## AgCuLi4Sb2(100) surface in P2/m
r2SCAN+rVV10 results
surface energy: 0.46 J/m2

## molybdenum tetrasulfide (MoS4) in P2/m
r2SCAN+rVV10 results
net magnetic moment: 0.00 μB/atom

## yttrium monocarbide (YC) in C2/m, (20-1) facet
r2SCAN+rVV10 results
work function: 3.76 eV

## Ge2Se in Cmmm, temperature: 300
HSE06 results
remark: k-mesh untested
lattice thermal conductivity in its best direction at 300 K by the Boltzmann equation in HSE06: 14.92 W/(m K)
mean lattice thermal conductivity with one isotope of each element at 300 K by the Boltzmann equation in HSE06: 8.62 W/(m K)
lattice thermal conductivity along a at 300 K by the Boltzmann equation in HSE06: 3.72 W/(m K)
lattice thermal conductivity along b at 300 K by the Boltzmann equation in HSE06: 14.92 W/(m K)
lattice thermal conductivity along c at 300 K by the Boltzmann equation in HSE06: 5.66 W/(m K)

## barium nickel trioxide (BaNiO3) in Pnma, non-spin-polarized
r2SCAN+U results
calculated band gap: 1.98 eV

## MgNa3P in P4/nmm, spin-orbit: if heavy
r²SCAN results
resistivity at 300 K of a square wire 8 nm wide in r2SCAN, with any correction for spin-orbit coupling: 29.7 μΩ cm

## Cu3Zn2Ga in P-3m1
r²SCAN results
bulk modulus: 134 GPa

## Al4C4Mg3Se in R-3m
HSE06 results
calculated least direct gap: 3.03 eV
calculated band gap with spin-orbit coupling: 1.39 eV

## Cu2Nb2O12Ti3 in P-1
HSE06 results
remark: without LO-TO splitting
highest zone-center phonon frequency: 953 cm-1

## HfO6PbSnTi in R3m
Meep, on r2SCAN with the gap of HSE06 results
efficiency of a flat lens's zone at 532 nm: 59 %

## SrOs4B4 in P42/n
r²SCAN results
formation energy: -0.28 eV/atom

## Ba3Cu2O10PtY2 in C2/m
Boltzmann equation in r2SCAN+U results
share of the lattice thermal conductivity that is tunnelling between modes at 300 K by the Boltzmann equation in r2SCAN+U: 10.18 %
mean width of the phonons, as a share of their frequency, at 300 K by the Boltzmann equation in r2SCAN+U: 2.08 %